Calculated properties

C-type scandium sesquioxide, nitrogen replacing oxygen, M$_{tot}$ = 1 μ_B at q = +4, M$_{tot}$ = 2 μ_B at q = +3, metastable state at q = +3 / HISS (remark: it has rearranged away from the named sites; one charge is never the lowest (negative U); a lower electronic state was found; such barriers missed their lab check, and real ones can be far lower) / Marcus barrier height for electron trapping at the defect with charge +4: 0.42 eV / classical hole-capture energy barrier from the crossing of the configuration-coordinate curves, initial charge +3: 1.62 eV / Marcus barrier for hole capture in charge state +3: 1.47 eV
bare Mo(110), band of the symmetric Mo-C stretch of CH bonded to two C and Mo (mixed with the symmetric Mo-C stretch of CH bonded to two C and two Mo; one mode per cell) at the reacting site after the step C5H5* → C5H4* + H* (earlier: Cp is adsorbed alone), 1.1 nm² cell / DFT-PBEsol (remark: such values missed their lab check in r2SCAN+rVV10; the product may have lower forms) / harmonic frequency: 369 cm-1
monoclinic zirconium(IV) oxide, pair made of aluminum replacing zirconium and tantalum replacing zirconium, charge -1, spin 1/2, about C1 symmetry, nucleus: Al with 6 O at 1.86 to 2.12 Å, part of the defect, 3.77 Å from the atom with the most spin / DD-PBE0 on HSE06 geometries / aluminum-27 nuclear quadrupole coupling eQV_zz/h: -3.13 MHz / spin-up minus spin-down electron count in the atom's Voronoi cell: 0.001 electrons
Si2N2O (Cmc21), Al on Si's site next to P on Si's site, charge -1, spin 1/2, about C1 symmetry, nucleus: Al with 1 O at 1.78 Å and 3 N at 1.82 to 1.84 Å, part of the defect, 2.9 Å from the atom with the most spin / DFT-HSE06 (remark: this charge is never the stable one; the isotropic part lacks core polarization) / smallest-magnitude principal value of the ²⁷Al hyperfine tensor: -9.21 MHz / intermediate-magnitude principal component of A(²⁷Al): -9.99 MHz / ²⁷Al principal hyperfine constant A$_{ii}$ (largest in magnitude): -10.4 MHz
CH$_3$N(CH$_2$)CH$_3$* → CH$_3$N(CH$_2$)CH$_2$* + H*, Al/Cu-terminated η2-CuAl(001), axes b < c < a / rev-vdW-DF2 (remark: not checked against measurements) / reaction energy relative to isolated adsorbed species, without coadsorbate interactions: 0.01 eV
BN (F-43m), recoiling N atom, bonded to 4 B, 184-atom cell at 0 K, kicked along [1 0.08 0.09], 55° from pointing at a bonded neighbour, on a line that passes 0.5 Å from the N atom 3.6 Å ahead, one trajectory after a recoil of 29.7 eV / HSE06 on r2SCAN geometries (remark: not checked against measurements) / trajectory maximum of E$_{pot}$ − E$_{pot}$(perfect crystal): 26.17 eV
wurtzite zinc monoxide, ruthenium replacing zinc / G0W0 from r2SCAN + r2SCAN relaxation energies (remark: less sure for a partly filled d or f shell; an unsure finite-size correction; the host's gap may be too narrow; not converged with the cell's size; not checked against measurements) / (+3/+2) CTL above the VBM: 0.53 eV
Cu(111) (clean surface), Cl atom (bonded to Al; Cl-Al 2.18 Å) of intact adsorbed Al2Cl6, coverage 1.14 × 10¹⁴ cm⁻² / r2SCAN ΔSCF on r2SCAN+rVV10 geometries (remark: its lab check passed, but had no case like this; partly dissociated, with a bond stretched by over 18%; at best metastable, as a reacted form is lower) / Cl 2p3/2 BE (vs. E$_F$, one-point calibration to experiment): 198.43 eV
Ta(110) (clean surface), surface Ta atom (bonded to H and 10 Ta, and to C of the adsorbate; 0.1 Å above the adsorbate-free surface's top heavy atom; one of 3 alike) beside reacted MgCp2 (split into C10H8Mg (on Ta) and 2 × H (on Ta)), coverage 0.81 × 10¹⁴ cm⁻² / RPBE ΔSCF on r2SCAN+rVV10 geometries (remark: its lab check passed, but had no case like this; other products may be lower) / Ta 4f7/2 BE (vs. E$_F$, one-point calibration to experiment): 22.02 eV / Ta 4f7/2 binding energy shift relative to the substrate peak: 0.45 eV
4-atom Ru cluster adsorbed on Si(111) whose top Si atoms each carry one CH$_3$, without surface reaction / HSE06+D3(BJ)//r2SCAN+rVV10 (remark: the same calculation in r2SCAN+rVV10 missed its lab check; may include a change of the surface itself; an atom lies within the surface; the lowest form lies wholly beneath the top layer; the two forms lie at unlike depths, so it's no preference of shape; the flat form isn't level) / energy change on going from the flat-lying to the heaped or upright form: 12.79 eV
cubic ScAl (Pm-3m), free-standing 4.06 nm thick (110) film, conduction along [001] at 300 K, 17 atomic planes thick / RPBE on rescaled r2SCAN geometries (remark: not checked against measurements) / ballistic conductance per unit width for a Fermi level shift of -0.2 eV: 20.0 G₀/nm / ballistic conductance per unit width for a Fermi level shift of -0.1 eV: 19.3 G₀/nm / ballistic conductance per unit width for a Fermi level shift of +0.1 eV: 19.5 G₀/nm / ballistic conductance per unit width for a Fermi level shift of +0.2 eV: 21.5 G₀/nm
silylated alpha-cristobalite SiO$_2$ (101) surface, 2.4 O-SiMe3 and 2.4 OH per square nanometer, etch step (*O)Si(CH3)3 + HF(g) + NH3(g) → *OH + NH3(g) + SiF(CH3)3(g) (HF breaking the last Si-O back bond, with NH3 as the proton's relay), 1.63 nm² surface cell / r2SCAN+rVV10 (remark: a proton is already shared or passed in the adsorbed state) / zero-point correction to the co-adsorption energy of both molecules before reaction: 0.17 eV